First-principles data

r²SCAN predicts that gamma0-lithium zinc silicate has a K0 of 99 GPa.